First-principles data

Q: What does r2SCAN meta-GGA give for Ti substituting for Co at the coincidence interface of Si-terminated CoSi2(111) with N-terminated WC-type TaN(0001) (substituting for Co 0.5 Å from the interface plane, one solute atom per 0.86 nm², matched at 7:12 surface cells, rotated by 10.9°, TaN strained by -2.2% and -2.2%) (remark: not checked against measurements; an idealized interface, with no sites tried inside the TaN; a lower structure may exist; the clean interface may be only metastable)?
A: The segregation energy from its most stable form, off the lattice sites beside an empty Co site, in bulk CoSi2 (negative if bound) is -2.91 eV.